First-principles data

intermetallic Sr2PtCuIn4 in Amm2 by r2SCAN -> principal component of the electric field gradient at the copper site -1.13 ×10²¹ V/m², copper electric field gradient (EFG) asymmetry parameter 0.37, abs(CQ) for Cu 6.02 MHz, highest ν_NQR(Cu) 3.08 MHz
La6SbAs2S3 in C2/m by r2SCAN+rVV10 -> mean energy of the filled antimony 5p states measured from the Fermi level -2.29 eV, number of electrons in occupied 4s states per As atom 1.5, mean energy of the filled arsenic 4s states measured from the Fermi level -10.49 eV, number of electrons in occupied 4p states per As atom 3.7, mean energy of the filled arsenic 4p states measured from the Fermi level -2.53 eV, number of electrons in occupied 3p states per S atom 4.6
intermetallic Sr2Pd3AuBi4 in P-4m2 by r2SCAN+rVV10 -> plasma frequency ωp 3.96 eV, root-mean-square Fermi velocity 6.16 ×10⁵ m/s, product of resistivity and mean free path 20.2 ×10⁻¹⁶ Ω m², minimum plasma frequency 3.04 eV, maximum plasma energy ħω_p 4.35 eV, ρ × λ (best axis) 17.1 ×10⁻¹⁶ Ω m²
lanthanum titanium oxide La5Ti2O12 in C2/m by r2SCAN -> ⟨q_Bader⟩(La) 2.16 e, ⟨q_Bader⟩(Ti) 2.32 e, ⟨q_Bader⟩(O) -1.29 e